Li2Zn6Al15TaO32 (space group R-3m) by r2SCAN → crystallographic density D$_x$ 4.67 g/cc, E$_{coh}$ 5.83 eV/atom
Ba$_2$Tl$_2$Te$_3$ (space group I2$_1$3) by r2SCAN+rVV10 → elastic shear modulus 8 GPa, elastic modulus (E) 22 GPa